Calculated properties

## BiCdPbSb (I2_12_12_1)
hybrid DFT (HSE06) results
calculated band gap: 0.0 eV

## MgO8P2Sn (C2/m), -1% biaxial strain in the (010) plane
DFT (r2SCAN) results
lattice constant a: 7.829 angstrom
b-axis length: 5.284 angstrom
c: 6.474 angstrom
D_calc: 4.130 g/cm³
mean NN distance: 1.602 angstrom
shortest Mg–neighbor distance in the first coordination shell: 1.953 angstrom